Simulation summary

Q: What does rev-vdW-DF2 give for Al(CH3CH(CH2)CH3)2(N(CH3)2) adsorbed on Al-terminated Al3Ta(110)?
A: The minimum Al-Al bond length between adsorbate and surface is 2.63 Å, the minimum adsorbate–surface Al–Ta distance is 2.91 Å, the minimum adsorbate–surface C–Al distance is 2.24 Å, the minimum adsorbate–surface N–Al distance is 1.99 Å, the longest Al–C bond in the adsorbed species is 2.30 Å and the d_max(C-C) within the adsorbate is 1.54 Å.

Q: What does rev-vdW-DF2 give for AlH(CH3)2* on Al-terminated Al3Ti(110) (remark: some starts fell apart, so it may be short-lived)?
A: The minimum Al-Al bond length between adsorbate and surface is 2.63 Å, the minimum adsorbate–surface Al–Ti distance is 2.78 Å, the minimum adsorbate–surface C–Al distance is 2.13 Å, the minimum adsorbate–surface H–Al distance is 1.73 Å, the longest Al–C bond in the adsorbed species is 2.36 Å and the Al–H bond length in the adsorbate is 1.81 Å.